Calculated properties

With r²SCAN+SOC, we obtain for Pt$_{4}$SSe$_{5}$Te$_{2}$ in P3m1 a density of states within about 0.4 eV of the Fermi level of 0.293 states/eV per atom.
With r²SCAN-L, we obtain for BaGa$_{4}$ in I4/mmm (remark: doubtful) a density of states within about 0.4 eV of the Fermi level of 0.259 states/eV per atom.
Calculations on a neutral vacancy on the Pd sublattice (5-fold site) in BaPd$_{2}$GeAs in I4/mmm (30-atom supercell) with HISS yield a density of states within about 0.4 eV of the Fermi level of 0.295 states/eV per atom.
With r2SCAN meta-GGA, we obtain for W incorporated on the Mn sublattice in TiVCrMn in P4mm (site fraction 1/8) a density of states within about 0.4 eV of the Fermi level of 1.133 states/eV per atom.